Formula; System; Functional; Remark; Result
bare Ru(0001); "reaction Ru(C6H6)(chd) → Ru(chd)* + C6H6* (Ru(C6H6)(chd) = (benzene)(1,3-cyclohexadiene)ruthenium) at a full inhibitor layer of aniline (bound by aniline → C6H6N* + ½ H2; 1.9 per nm²), 1.57 nm² cell"; r²SCAN+rVV10; "not checked against measurements; a spectator ligand has slipped on or left its metal; the inhibitors move aside, over an unknown barrier"; ΔEr for forming the adsorbed products from the non-interacting reactants -0.98 eV
the reaction SiOC(CH3)(CHC(CH3)(O))* → acac* + Si* on Mo(321); acac: acetylacetonate; optB88-vdW//rev-vdW-DF2; not checked against measurements; reaction energy relative to isolated adsorbed species, without coadsorbate interactions -0.65 eV